{"formula": "intermetallic Sr8TlIn2", "sg": "C2/m, no. 12", "xc": "DFT (r2SCAN)", "Sr 4d PDOS at E_F (states/eV/Sr atom)": 0.28, "Tl 6s PDOS at E_F (states/eV/Tl atom)": 0.008, "Tl 6p PDOS at E_F (states/eV/Tl atom)": 0.21, "In 5s PDOS at E_F (states/eV/In atom)": 0.008, "In 5p PDOS at E_F (states/eV/In atom)": 0.16}
{"formula": "lanthanum rhodium antimonide La5Rh2Sb", "sg": "I4/mcm, no. 140", "xc": "DFT (r2SCAN)", "La 5d PDOS at E_F (states/eV/La atom)": 0.78, "La 4f PDOS at E_F (states/eV/La atom)": 0.076, "Rh 4d PDOS at E_F (states/eV/Rh atom)": 0.22, "Sb 5s PDOS at E_F (states/eV/Sb atom)": 0.026, "Sb 5p PDOS at E_F (states/eV/Sb atom)": 0.13}